Simulation summary

A random alloy of Nb0.5Ta0.5B2 (P6/mmm) was studied in r2SCAN, where its volume equals 9 Å³ per atom. Within HSE06, S on O's site next to interstitial O in monoclinic HfO2 (P21/c) (remark: S_O–O_i(+2) has rearranged away from the named sites) is found to have a binding energy (positive if they attract) (S_O(+2) + O_i(0) → S_O–O_i(+2)) of 3.78 eV. N on O's site in BaSrMgSi2O7 (P21) (site 2a at 0.35 0.33 0.74, in the growth that favours it most) was studied in r²SCAN with HSE06 band edges, where its formation energy with Fermi level in mid gap equals 1.72 eV. Within HSE06, a (001)-oriented InNdBaO₄ surface (#14) (top layer O, then In, from the bulk band edges) (remark: 4f levels left out) is found to have an electron affinity of 1.8 eV. Within r2SCAN, the P_Si-La_Hf complex in zircon-type HfSiO₄ (remark: La_Hf–P_Si(-4) has rearranged away from the named sites; some electrons of La_Hf–P_Si(-4) may be the host's own; La_Hf–P_Si(-4) may not be converged) is found to have a metastable transition level above valence band (-3/-4) of 5.35 eV. SnZn₂SiAs₄ (#82) was studied in r²SCAN with HSE06 band edges, where its p type limit above valence band equals -0.22 eV and its n type limit below conduction band equals 0.16 eV. The (001) surface of tetragonal LaOF (P4/nmm) (ending in half a plane of F over La, from the bulk band edges) was studied in HSE06, where its electron affinity equals 1.3 eV. The (0001) surface of MoNiP2 (P63/mmc) (ending in half a plane of Ni over P) was studied in r2SCAN, where its surface energy equals 2.0 J/m².